Calculated properties

According to r2SCAN+rVV10 on rev-vdW-DF2 geometries, an ordered monolayer of the carboxylic acid C7HF5O2 (R-COOH → RCOO* + ½ H2, R = pentafluorophenyl) on pristine (110) facet of Ta (grafting density 4.35 molecules/nm², 2 per simulation cell) (remark: this kind of calculation missed its lab check; such changes were mostly too negative; a carboxylate has bent over, and binds through its carbon too) has a WF shift vs. uncoated substrate of 0.28 eV.
According to RPBE//rev-vdW-DF2, AlH$_{2}$F surface species on a NiAl(100) slab with aluminum termination (remark: the same calculation in rev-vdW-DF2 missed its lab check on binding energies) has an adsorption Gibbs free energy ΔG$_{ads}$(T, p) at T = 200 °C and p = 10 Pa, harmonic approximation of -0.92 eV, an adsorption Gibbs free energy ΔG$_{ads}$(T, p) at T = 300 °C and p = 10 Pa, harmonic approximation of -0.66 eV and an adsorption Gibbs free energy ΔG$_{ads}$(T, p) at T = 400 °C and p = 10 Pa, harmonic approximation of -0.41 eV.